DFT results

[rev-vdW-DF2] hydroxylated α-Al2O3(0001), with 15.3 bridging OH per nm², band of the C-C stretch of CH bonded to two C and Ru (mixed with the bend of CH bonded to two C and Ru; C-C stretch of CH2 bonded to two C; the higher in wavenumber of 2 such; one mode per cell) at the reacting site after the step O-H* + Ru(EtCp)2 → O-Ru(EtCp)* + EtCpH, 1.4 nm² cell (remark: such values missed their lab check in r2SCAN+rVV10; the product may have lower forms): harmonic wavenumber = 1435 cm⁻¹
[RPBE at r2SCAN's lattice] fluorite calcium difluoride, interstitial H atom complexed with a Na-for-Ca substitution (H(i)–Na(Ca)), charge 0, C2v symmetry, local vibrational mode: the highest of 4, an asymmetric F-H-F stretch: harmonic wavenumber = 1651 cm⁻¹
[PBEsol] Si(110) slab with H atoms on the remaining surface sites, band of the umbrella of GeH3 bonded to Ge (one mode per cell) at the reacting site after the step GeH4(g) → GeH3* + H* (at two bonded surface atoms (bare Ge and bare Ge)), 1.3 nm² surface cell (remark: the product may have lower forms): harmonic wavenumber = 732 cm⁻¹
[HSE06-D3(BJ)] NH2/H-terminated AlN(10-10) (one NH2 on each surface Al, one H on each surface N), band of the rock of NH2 bonded to Al (6 modes per cell) at the reacting site before the step N-H* + HfCl4 → N-HfCl3* + HCl, 0.9 nm² surface cell: harmonic band position averaged over modes with intensities as weights = 742 cm⁻¹
[PBEsol] clean (0001) surface of ruthenium, band of the bend of CH bonded to two C and Co (mixed with the C-C stretch of CH bonded to two C and Co; the 3rd highest in wavenumber of 6 such; 2 modes per cell) at the reacting site after the step CoCp(CO)2 → Co(C5H5)(CO)* + CO*, 1.0 nm² surface cell (remark: such values missed their lab check in r2SCAN+rVV10; the product may have lower forms): harmonic band position averaged over modes with intensities as weights = 1031 cm⁻¹
[RPBE at r2SCAN's lattice] zinc monoxide (ZnO), S-for-O substitution complexed with a N-for-O substitution (S(O)–N(O)), charge -1, C1 symmetry, local vibrational mode: the 3rd highest of 4 (remark: its lab check passed, but had no case like this): harmonic wavenumber = 628 cm⁻¹
[RPBE at r2SCAN's lattice] cubic diamond (carbon), C interstitial complexed with a C interstitial (C(i)–C(i)), charge -1, C1 symmetry, local vibrational mode: the 2nd highest of 9 found about its light atoms: harmonic wavenumber = 1816 cm⁻¹
[PBEsol] α-cristobalite SiO2(101) surface with 4.9 single silanol groups per nm², band of the bend of OH bonded to Si (mixed with the Si-O stretch of OH bonded to Si; motion of the slab's own bonds; the 2nd highest in wavenumber of 3 such; one mode per cell) at the reacting site after the step Hf-O-H* + ZnEt2 → Hf-O-ZnEt* + C2H6 (earlier: HfCl4 binds at O-H and loses Cl as HCl, then H2O replaces the grafted group's Cl with OH, releasing HCl (three times)), 1.6 nm² surface cell (remark: such values missed their lab check in r2SCAN+rVV10; another conformer than in r2SCAN+rVV10; the product may have lower forms): harmonic wavenumber = 1068 cm⁻¹
[PBEsol at r2SCAN's lattice] o-hafnium dioxide (space group Pca21), O interstitial complexed with an O interstitial (O(i)–O(i)), charge 0, at a 3-fold site of O, C1 symmetry, local vibrational mode: the 2nd highest of 2, mainly a stretch of O-O (remark: its lab check passed, but had no case like this): harmonic wavenumber = 894 cm⁻¹
[HSE06] germanium (Ge), Bi at a substitutional site complexed with B at a substitutional site (Bi(Ge)–B(Ge)), at the measured lattice, charge 0, C3v symmetry, local vibrational mode: the highest of 2, 2-fold degenerate: harmonic mode frequency ω (64-site supercell, Brillouin zone sampled at one point) = 558 cm⁻¹
[r2SCAN+rVV10] β-Si3N4(10-10) with 4.5 NH2 and 4.5 NH per nm², band of the symmetric N-H stretch of hydrogen-bonded NH2 bonded to Si (one mode per cell) at the reacting site after the step N-H* + HfCl4 → N-HfCl3* + HCl, 1.3 nm² cell (remark: such values missed their lab check in r2SCAN+rVV10; the product may have lower forms): harmonic wavenumber = 3450 cm⁻¹, harmonic frequency with H replaced by D = 2495 cm⁻¹
[r2SCAN+rVV10] amorphous InGaZnO4 with 6.9 OH per nm², band of the antisymmetric Al-C stretch of CH3 bonded to Al (mixed with the skeletal bend at Al bonded to two C and two O; one mode per cell) at the reacting site after the step O-H* + AlMe3 → O-AlMe2* + CH4, 1.2 nm² cell (remark: such values missed their lab check in r2SCAN+rVV10; one small patch, and a learned potential made the glass; the product may have lower forms): harmonic wavenumber = 681 cm⁻¹
[PBEsol] bare Mo(110), band of the wag of CH2 bonded to C and Ru (the lower in wavenumber of 2 such; one mode per cell) at the reacting site after the step Ru(dmbd)(CO)3 → Ru(dmbd)(CO)2* + CO* (dmbd = 2,3-dimethylbutadiene), 1.1 nm² cell (remark: such values missed their lab check in r2SCAN+rVV10; the product may have lower forms): harmonic wavenumber = 867 cm⁻¹
[RPBE at r2SCAN's lattice] zinc-blende GaAs (space group F-43m), Cu on Ga's site next to N on As's site, charge -2, C3v symmetry, local vibrational mode: the 2nd highest of 2: harmonic mode frequency ω (64-site supercell, Brillouin zone sampled at one point) = 404 cm⁻¹
[HSE06 at r2SCAN's lattice] beta-carborundum, interstitial H atom complexed with C on the Si site (H(i)–C(Si)), 3C polytype, charge 0, C3v symmetry, local vibrational mode: the 3rd highest of 5, mostly of atoms other than the defect's H and C, degenerate, in a phonon gap (remark: its lab check passed, but had no case like this): harmonic wavenumber = 729 cm⁻¹
[HSE06 at r2SCAN's lattice] MgO (space group Fm-3m), Ga on Mg's site next to interstitial H, charge -2, C3v symmetry, local vibrational mode: the highest of 2: harmonic mode frequency ω (78-site supercell, Brillouin zone sampled at one point) = 1734 cm⁻¹
[RPBE] 2H-tungsten(IV) selenide, O-for-Se substitution complexed with a Cl-for-Se substitution (O(Se)–Cl(Se)), 2H polytype, at the measured lattice, charge 0, Cs symmetry, local vibrational mode: the 2nd highest of 4: harmonic mode frequency ω (72-site supercell, Brillouin zone sampled at one point) = 485 cm⁻¹
[r²SCAN] cadmium(II) telluride (CdTe), interstitial H atom complexed with a Cd vacancy (H(i)–V(Cd)), charge -1, C3v symmetry, local vibrational mode: the 2nd highest of 2, a bend or wag of H across its bond to Te, 2-fold degenerate: harmonic wavenumber = 379 cm⁻¹, harmonic mode frequency ω (64-site supercell, Brillouin zone sampled at one point) = 381 cm⁻¹, ω_harm (defect H → D) = 271 cm⁻¹
[RPBE at r2SCAN's lattice] bixbyite In2O3 (space group Ia-3), Al on In's site next to Mo on In's site, charge +3, C1 symmetry, local vibrational mode: the highest of 3 found about its light atoms, mostly of atoms other than the defect's Al (remark: its lab check passed, but had no case like this; the structure may be metastable in r2SCAN; further local modes may be missing; may lie within the host's longitudinal optical band): harmonic wavenumber = 625 cm⁻¹
[rev-vdW-DF2] clean Si0.25Ge0.75(001)-2×1, band of the scissor of SiH2 bonded to C and Si (one mode per cell) at the reacting site after the step SiH3CH3(g) → SiH2CH3* + H* (at the two atoms of one dimer (bare Si and bare Si)), 2.5 nm² cell (remark: the product may have lower forms): harmonic wavenumber = 900 cm⁻¹
[rev-vdW-DF2] clean (111) surface of rhodium, band of the N-N stretch of NH2 bonded to N and Rh (mixed with the wag of NH2 bonded to N and Rh; one mode per cell) at the reacting site after the step N2H4 → NHNH2* + H* (N2H4 dissociates at a bond to H), 1.0 nm² surface cell (remark: such values missed their lab check in r2SCAN+rVV10; the product may have lower forms): harmonic wavenumber = 887 cm⁻¹
[HSE06] molybdenite (molybdenum(IV) sulfide) (space group P63/mmc), Se-for-S substitution complexed with a N-for-S substitution (Se(S)–N(S)), 2H polytype, at the measured lattice, charge 0, C1 symmetry, local vibrational mode: the 2nd highest of 4: harmonic wavenumber = 566 cm⁻¹
[RPBE at r2SCAN's lattice] cubic Y2O3 (space group Ia-3), Al on Y's site next to N on O's site, charge +4, C1 symmetry, local vibrational mode: the highest of 6 (remark: its lab check passed, but had no case like this): harmonic wavenumber = 1138 cm⁻¹
[r²SCAN] wurtzite GaN (space group P63mc), Li on Ga's site next to Sc on Ga's site, charge -2, Cs symmetry, local vibrational mode: the 9th highest of 9, in a phonon gap (remark: its lab check passed, but had no case like this): harmonic wavenumber = 416 cm⁻¹, harmonic frequency with ⁶Li replacing ⁷Li at the defect's Li site = 425 cm⁻¹, harmonic wavenumber after ¹⁴N → ¹⁵N isotope substitution at an N site 2.05 Å from the defect Li atom = 412 cm⁻¹
[r²SCAN] indium monophosphide (InP), N-for-P substitution complexed with a Be-for-In substitution (N(P)–Be(In)), charge +2, Cs symmetry, local vibrational mode: the 4th highest of 9 found about its light atoms: harmonic wavenumber = 371 cm⁻¹, harmonic vibrational frequency with the defect's ¹⁴N replaced by ¹⁵N = 370 cm⁻¹